Formula	Symmetry	Case	Method	Remark	Result
Ta-W-Mo compound TaW₃Mo₄	Immm	(100) surface, film thickness 7.9 Å	EAM (force field)	-	surface energy γ 2.70 J m⁻²
indium gallium phosphide (In₃Ga₅P₈)	Fmm2	Zn substitutional on Ga (site 1 of 4), site fraction 1/10	BEEF-vdW	-	substitutional energy 0.86 eV
Sc-Cu compound Sc₃Cu	Pnma	(010) surface, film thickness 13.0 Å	vdW-DF-cx	-	electron work function 2.41 eV
CsRu2AsP	Cmcm	-	GGA-PBEsol	-	calculated band-gap energy 0.00 eV
triclinic CaSi₂O₅	-	In substitutional on Si (site 5 of 5), site fraction 1/8	r²SCAN+D3(BJ)	-	total spin moment per cell 1 Bohr magnetons; maximum local spin moment 0.522 Bohr magnetons
Bi2 Po1 Se2	R3m	ultrathin sheet, 1 ML	r²SCAN+rVV10	-	harmonic average of the effective mass of holes over crystal directions 0.435 m_e
potassium gadolinium palladium oxide (KGdPdO₃)	C2/m	(100) surface, film thickness 12.5 Å	r²SCAN	-	IP 3.37 eV
Pb8S6SeTe	P2/m	Bi substituting for Pb (site 3 of 4), 1 in 16	BLYP	doubtful: it includes the strain energy of another functional's geometry	substitutional energy 1.25 eV
Ba2AuInO4	P4/mmm	neutral Au vacancy, 32-atom cell	DFT-LDA	doubtful: the moment doesn't fit the electron count, so bands are partly filled on this k-mesh	calculated largest spacing between adjacent energy levels near the Fermi level 1.735 eV; calculated HOMO-LUMO energy gap ΔEHL 0.000 eV
Ca2LaBiO6	R-3	(11-20) surface, 9.0 Å film	HSE	-	calculated minimum direct energy gap 3.123 eV
Bi3 O14 Sb5	P1	-	TPSS	doubtful: it includes the strain energy of another functional's geometry	mixing energy relative to Bi₄O₇ and Sb₄O₇ in the P1̄ structure 26.14 meV atom⁻¹
Fe-Pt-Cu compound FePtCu	Imm2	(100) surface, film thickness 5.4 Å	AM05	-	DOS within ~0.2 eV of EF 0.729 states/eV per atom; maximum local spin moment 3.104 Bohr magnetons